Simulation summary

compound, case, theory, remark, result
a-In–Ga–Zn–O with cation ratio In:Ga:Zn = 2:3:1, "Ga atom (bonded to 5 O; 2.84 Å from the defect) at interstitial H (charge -1; as H on metal; nearest metals Ga at 1.5 Å, Ga at 2.4 Å, Ga at 2.8 Å, Ga at 3.1 Å and Ga at 3.3 Å)", DFT-r2SCAN, such values missed their lab check; a learned potential made the glass; usually not the lowest form at this charge; includes a lasting rearrangement of the glass, gallium-71 quadrupolar coupling C_Q -22.8 MHz; electric field gradient asymmetry parameter 0.80
bare RuO2(110), "ordered monolayer of the carboxylic acid C19H38O2 (R-COOH → RCOO* + H*, R = octadecyl, H* on a surface anion), 2.55 molecules per nm², 1 per cell", optB88-vdW on rev-vdW-DF2 geometries, not checked against measurements; r2SCAN+rVV10's magnetism here may be an artefact; noisy by about 0.05 eV, Φ_bare 5.75 eV
nitrogen on the oxygen site near the Al2O3/GaN(0001) interface, "a-Al2O3/GaN(0001) Ga-face, interface 1, 2.7 Å into the a-Al2O3, site bonded to 3 Al", DFT-r2SCAN, one site in one model; shallow levels aren't counted, stable charge state at the VBM of GaN 0.00 e; lowest-energy charge state with the Fermi level at the GaN CBM -1 e
Zn_4 on Si(100)-(2×1) fully terminated by H at one H per dimer atom, non-reacted adsorption configuration, rev-vdW-DF2, the same calculation in r2SCAN+rVV10 missed its lab check, "heaped or upright form energy, taken relative to the flat-lying form -0.22 eV"
single interstitial Co atom in a-Si4O5N2, average of the lowest-energy sites of the cells, HSE06 on r2SCAN geometries, not checked against measurements; a learned potential made the glass; charge or spin leaves the guest in some cells; an electronic state is unsure; inside a band, (2+/3+) charge transition level above the VBM -1.01 eV
hexagonal BN, "Si_B-V_N pair, at the measured lattice, charge +1, spin 1/2, about C2 symmetry, nucleus: B with 3 N at 1.43 to 1.44 Å, 2.45 Å from the atom with the most spin, mean of 2 alike", r2SCAN on HSE06 geometries, -, ¹¹B quadrupolar coupling constant CQ 3.74 MHz; spin density integrated over the atom's Voronoi cell 0.013 electrons
In_4 on bare CoSi2(111) terminated by a Si-Co-Si trilayer, non-reacted adsorption configuration, r2SCAN+rVV10, this method missed its lab check, "heaped or upright form energy, taken relative to the flat-lying form 0.24 eV"
Sn monomer on Pt(111), -, transition-state theory on RPBE with r2SCAN+rVV10's prefactor, the same calculation in r2SCAN+rVV10 missed its lab check on barriers, adatom hop rate per path along the easy diffusion direction at 25 °C 3.4e+09 s⁻¹; adatom hop rate per path along the easy diffusion direction at 100 °C 1.2e+10 s⁻¹; adatom hop rate per path along the easy diffusion direction at 250 °C 5e+10 s⁻¹